First-principles data

[r2SCAN] F4 Zr1 [P21/c, No. 14]: bulk modulus = 102 GPa
[r²SCAN+U] CoFeO(BO3) warwickite [Pnma]: mean Bader charge (Co) = 1.46 e, mean Bader charge (Fe) = 1.93 e, mean Bader charge (B) = 2.41 e, mean Bader charge (O) = -1.45 e